Computed values

Compound	Symmetry	Functional	ρ_calc [g/cm³]	E_compound − E_competing phases [meV/atom]	Crystal binding energy relative to isolated atoms [eV atom⁻¹]	Density of states at the Fermi level [per eV per atom]
Co4NiPd	P-6	r²SCAN	9.69	64	4.57	0.68